* amorphous indium zinc oxide with an atomic In:Zn ratio of 1:3, Zn atom (bonded to 4 O; to 5 O without the defect; 3.69 Å from the defect) at interstitial H (charge -1; as H on metal; nearest metals Zn at 1.6 Å, Zn at 1.7 Å, In at 3.0 Å, Zn at 3.0 Å and In at 3.1 Å): DFT (r2SCAN) (remark: not checked against measurements; a learned potential made the glass; the structure isn't a minimum in HSE06; usually not the lowest form at this charge; without the cell's charged background, about 0.2 eV higher per unit of positive charge; with the core hole its sign may differ) initial-state Zn 1s binding energy relative to the average for zinc in the defect-free film -0.26 eV, initial-state zinc 1s core-electron binding energy minus that of the same atom without the defect -0.04 eV